TaO2F in Cc was studied in r2SCAN, where its electron effective mass equals 0.78 m_e.